Simulation summary

Crystal  Space group  Functional  Computed band gap E_g [eV]
AlAs4Ga4P  I-4m2, No. 119  HSE06 hybrid DFT  1.86